| formula | space group | case | method | remark | isotropic ²⁹Si hyperfine coupling a [MHz] | axial ²⁹Si hyperfine coupling b (A∥ = a + 2b) [MHz] |
|---|---|---|---|---|---|---|
| 4H-SiC | P63mc | defect pair of a P atom occupying a C lattice site and a vanadium atom occupying a Si lattice site, 4H polytype, charge 0, spin 1, on the quasi-cubic site of C and the quasi-cubic site of Si, about C3v symmetry, nucleus: Si with 4 C at 1.84 to 1.90 Å, 3.17 Å from the atom with the most spin, mean of 6 alike | DD-PBE0 on HSE06 geometries | the isotropic part lacks core polarization | -6.60 | -0.57 |
| diamond cubic Si | Fd-3m | Al_Si-Au_Si pair, charge 0, spin 1, about C3v symmetry, nucleus: Si with 4 Si at 2.35 to 2.36 Å, 7.73 Å from the atom with the most spin, mean of 6 alike | PBEsol on HSE06 geometries | the ground state is unsure; the isotropic part lacks core polarization | -2.69 | -1.00 |
| beta-Si3N4 | - | Hf_Si-Hf_Si pair, charge -1, spin 1/2, about C1 symmetry, nucleus: Si with 4 N at 1.67 to 1.77 Å, 3.07 Å from the atom with the most spin | PBEsol on HSE06 geometries | the isotropic part lacks core polarization | -19.6 | -1.77 |